Computed values

rhombohedral GaAl3O6 [R3], Cl(O) (site 1 of 2), sublattice concentration 1/24 by PBE+D3(BJ) (remark: doubtful: it includes the strain energy of another functional's geometry) -> substitution energy 7.00 eV
trigonal Mo4S5Se3 [P3m1], W(Mo) (site 1 of 4), sublattice concentration 1/12 by PET-OMat-S+D3(BJ) (machine-learned potential) -> substitution energy 0.29 eV
monoclinic Ge2BiSbTe5(010) surface [Cm], 12.1 Å thick film by HSE06@PBE -> electron affinity 3.83 eV
tetragonal germanium disulfide [P4_2/nmc], ultrathin sheet, 4 monolayers by r2SCAN+rVV10 -> electron affinity 4.40 eV